Calculated properties

crystal & space group & system & theory & result \\
\hline
orthorhombic ScPtZn$_{2}$ & Pmmn & - & r²SCAN & formation energy -0.8 eV/atom \\
BeSiN2 & R-3m & (10-11) surface & r²SCAN & ionization energy 5.8 eV \\